{"compound": "Hg", "space_group": "P6/mmm", "system": "-0.8% [0001] uniaxial strain", "method": "LDA", "remark": "doubtful", "density of states within about 0.2 eV of the Fermi level [states/eV per atom]": 0.163}
{"compound": "Zr2SrCaO6", "space_group": "Amm2", "method": "PBEsol", "volume [Å³ per atom]": 14}